Calculated properties

compound, space group, theory, result
Pt5GaSb, P4/mmm, r²SCAN, number of electrons in occupied 5d states per Pt atom 9.0; mean energy of the filled platinum 5d states measured from the Fermi level -3.51 eV; number of electrons in occupied 4s states per Ga atom 1.2; mean energy of the filled gallium 4s states measured from the Fermi level -7.46 eV; number of electrons in occupied 4p states per Ga atom 2.1; mean energy of the filled gallium 4p states measured from the Fermi level -5.10 eV
Ni5AlTe2, I4/mmm, r²SCAN+rVV10, plasma frequency 3.02 eV; RMS Fermi velocity 3.99 ×10⁵ m/s; ρ·λ 22.9 ×10⁻¹⁶ Ω m²; minimum plasma frequency 1.50 eV; ħω_p (max) 3.54 eV; best-axis ρλ 16.4 ×10⁻¹⁶ Ω m²
LaPd2Sb2, P4/nmm, r²SCAN, g(E_F) 0.35 per eV per atom
Rb4V6O12(TeO6)(TeO3)2, R-3c, r²SCAN, m_h (∥ ab) 17 mₑ; m_h* (∥ c) 20 mₑ
Sr4TeS3, R-3m, r²SCAN+rVV10, number of electrons in occupied 5s states per Te atom 1.8; barycentre of the filled part of the Te 5s band referenced to the valence band edge E_v -9.77 eV; number of electrons in occupied 5p states per Te atom 5.4; barycentre of the filled part of the Te 5p band referenced to the valence band edge E_v -1.32 eV; number of electrons in occupied 3p states per S atom 5.4; barycentre of the filled part of the S 3p band referenced to the valence band edge E_v -2.19 eV
Na6H5F, C2/m, r²SCAN shifted to the HSE06 gap, "direct absorption edge (α = 1 μm⁻¹) 5.61 eV; computed energy difference ΔE (absorption onset minus band gap) 0.38 eV; direct absorption edge (α = 10 μm⁻¹) 5.75 eV; optical absorption coefficient for vertical transitions at a wavelength of 589 nm 0.00 per μm; ideal solar cell efficiency η (thickness L = 0.5 μm, direct absorption) 0.0 %"
Y2W2Si2C, C2/m, r²SCAN, bulk elastic modulus 155 GPa
Sc6Ag5Al, Cmmm, r²SCAN, spectral reflectance R(λ) at 450 nm 42 %; spectral reflectance R(λ) at 550 nm 40 %; spectral reflectance R(λ) at 633 nm 46 %; spectral reflectance R(λ) at 650 nm 47 %
CaUO4, R-3m, r²SCAN + SOC, r2SCAN+SOC band gap 2.33 eV
BaZnGa2Si, Imm2, r²SCAN, bulk elastic modulus 60 GPa
VO2, I4/m, r²SCAN+U, mean local plus induced spin moment per V atom 1 μ_B
CaTa4N6, Cmcm, r²SCAN, principal EFG component V_zz at the Ca site 2.01 ×10²¹ V/m²; EFG asymmetry parameter η at the Ca site 0.29; Ca quadrupolar coupling constant C_Q (absolute value) 1.99 MHz; Ca NQR frequency ν_NQR (highest line) 0.422 MHz